gas-phase CpH elimination InCp + HI → InI + HCp; CCSD(T)//ωB97X-D3(BJ) (remark: the same calculation in ωB97M-V missed its lab check on activation energies; its basis overbinds saddles with such heavy atoms, so the barrier is probably too low); 298 K activation enthalpy for the singlet channel measured from the separated-reactant asymptote: 40.6 kJ mol⁻¹
Be-doped BP (F-43m, 6.7×10²⁰ cm⁻³, 1.56% of B sites substituted), periodic array of neutral dopants, at the undoped r2SCAN lattice, no spin-orbit coupling; TASK on r2SCAN geometries (remark: the same calculation in HSE06 missed its lab check); calculated doping-induced band gap change between the host-like band edges: -0.060 eV
theta-alumina, carbon hopping between interstitial positions, path: the lowest for long-range travel along one line, charge -2; GGA-PBEsol (remark: not checked against measurements); activation barrier for hopping: 1.29 eV; ΔV_m (> 0 if the migration barrier rises under compression): -4.6 Å³; dE_m/dε for in-plane biaxial strain, (001) plane (ε > 0 in tension): 135 meV/%; strain derivative of the migration barrier for uniaxial stress along [100] (tensile strain positive): 118 meV/%
amorphous indium gallium oxide with an atomic In:Ga ratio of 1:5, Ga atom (bonded to 4 O; to 5 O without the defect; 2.77 Å from the defect) at interstitial H (charge -1; as H on metal; nearest metals In at 1.8 Å, In at 2.0 Å, Ga at 2.8 Å, Ga at 2.8 Å and In at 3.2 Å); HSE06 on r2SCAN geometries (remark: such values missed their lab check; a learned potential made the glass; usually not the lowest form at this charge; includes a lasting rearrangement of the glass); C_Q (e²qQ/h) of ⁷¹Ga: -21.5 MHz
reaction Ni(CH3CH(CH2)CH3)Cl* + H* → NiCl* + CH3CH(CH3)CH3* on Al-terminated NiAl(100); harmonic transition-state theory on optB88-vdW//rev-vdW-DF2 (remark: the same calculation in rev-vdW-DF2 missed its lab check on barriers); log10(k_f/s⁻¹) at 200 °C, per site at unit coverages: 1.3; log10(k_f/s⁻¹) at 300 °C, per site at unit coverages: 3.5; log10(k_f/s⁻¹) at 400 °C, per site at unit coverages: 4.9; log10 of the reverse rate constant in s⁻¹ at 300 °C, per site at unit coverages: 6.4
amorphous indium zinc oxide with an atomic In:Zn ratio of 1:5, In atom (bonded to 5 O; 3.69 Å from the defect) at an O vacancy holding one H (charge -1; as H on metal; the missing O was bonded to 2 In and 2 Zn; nearest metals Zn at 1.8 Å, In at 2.3 Å, In at 2.4 Å, Zn at 2.7 Å and Zn at 3.6 Å); LAK on r2SCAN geometries (remark: such values missed their lab check, which had only other elements; a learned potential made the glass; it may ionize in a larger cell; metals trap two of the electrons, and in HSE06 such forms are almost never as stable as charge +1); ¹¹⁵In C_Q: 337 MHz
ordered Hf0.5Zr0.5O2 (Cmmm), palladium-for-zirconium substitution (Pd(Zr)); G₀W₀@r2SCAN + r2SCAN relaxation energies (remark: less sure for a partly filled d or f shell; a charge may not be stable; the host's gap may be too narrow; not converged with the cell's size; not checked against measurements); acceptor level (0/-) above E_v: 2.48 eV; transition level (3-/4-) above E_v: 4.42 eV
gaseous Y(EtCp)2, name: bis(ethylcyclopentadienyl)yttrium; binary-encounter-Bethe (BEB) theory on G0W0 levels//ωB97X-D3(BJ) (remark: not checked against measurements); total electron ionization cross section at 50 eV: 40.8 Å²; total electron ionization cross section at 70 eV: 42.2 Å²; total electron ionization cross section at 100 eV: 40.3 Å²; total electron ionization cross section at 200 eV: 31.2 Å²; total electron ionization cross section at 500 eV: 18.0 Å²; total electron ionization cross section at 1000 eV: 10.9 Å²